We ran DFT-r2SCAN on the Y$_2$NiAl$_4$Ge$_2$(116) surface in I4/mmm (non-spin-polarized) and found that its work function is 3.92 eV. When Li$_3$NdSe$_3$ in R$\bar{3}$ is calculated with DFT-HSE06 (remark: 4f levels left out), the calculated least direct gap is 3.55 eV and the calculated band gap with spin-orbit coupling is 3.09 eV. When AgIn$_2$SbTe$_2$ in Cm is calculated with r2SCAN+rVV10, the bulk modulus is 44 GPa. When SrSn$_2$O$_3$ in Pcca is calculated with r2SCAN+rVV10, the formation energy is -2.00 eV per atom.